Simulation summary

Crystal; Case; Theory; Remark; net growth per cycle (GPC) of Ir at 200 °C [atoms/nm²]; net growth per cycle (GPC) of Ir at 300 °C [atoms/nm²]
Ir(MeCp)(COD)/O2 process for thermal ALD of Ir on Ir(211); doses: 10 Pa for 2 s then 100 Pa for 10 s, with 5 s purges, cod: 1,5-cyclooctadiene; a mean-field microkinetic model on optB88-vdW//rev-vdW-DF2 (worse than guessing on published processes); "this model missed its lab check; every site acts as a step edge in the model; the precursor already loosens a ligand as it lands; the model has no sink for the precursor's carbon, so any that stays limits growth; self-limited growth"; 0.91; 1.8